Calculated properties

Q: What does DFT (r2SCAN) give for interstitial H in amorphous In-Al-Zn oxide (In:Al:Zn = 3:1:2) (charge -1, as a hydroxyl whose O is bonded to In at 2.18 Å, In at 2.21 Å, with the next O 2.29 Å from H) (remark: a learned potential made the glass; this method's wavenumbers just missed their lab check)?
A: The O-H stretching frequency in the harmonic approximation is 3611 cm⁻¹, the O-H bond length is 0.972 angstrom and the Bader charge of H is 0.59 e.

Q: What does DFT (r2SCAN) give for interstitial H in amorphous In-W-Zn oxide (In:W:Zn = 3:1:2) (charge +1, as a hydroxyl whose O is bonded to In at 2.12 Å, In at 2.21 Å, In at 2.33 Å, with the next O 1.67 Å from H) (remark: a learned potential made the glass; this method's wavenumbers just missed their lab check)?
A: The O-H stretching frequency in the harmonic approximation is 3000 cm⁻¹, the O-H bond length is 1.001 angstrom and the Bader charge of H is 0.62 e.

Q: What does DFT (r2SCAN) give for interstitial H in amorphous In-Si oxide (In:Si = 5:1) (charge -1, as a hydroxyl whose O is bonded to In at 2.17 Å, In at 2.19 Å, In at 2.28 Å, with the next O 1.6 Å from H) (remark: a learned potential made the glass; this method's wavenumbers just missed their lab check)?
A: The O-H stretching frequency in the harmonic approximation is 2844 cm⁻¹, the O-H bond length is 1.010 angstrom and the Bader charge of H is 0.62 e.

Q: What does DFT (r2SCAN) give for an O vacancy with added H near the interface of amorphous HfO2 on amorphous In2O3 (0.0 Å into the amorphous HfO2 from interface 1) (remark: one site in one model; the passivant doesn't stay bonded at the defect; the defect moves or rebonds away from this site; its depth differs with its charge; this method missed its lab check)?
A: The harmonic O-H bond-stretching frequency, q = +3 is 3624 cm⁻¹, the anharmonic O-H stretch wavenumber, charge state +3 is 3430 cm⁻¹, the harmonic ω(O-D) at charge state +3 is 2638 cm⁻¹ and the anharmonic O–D stretching-mode wavenumber (q = +3) is 2535 cm⁻¹.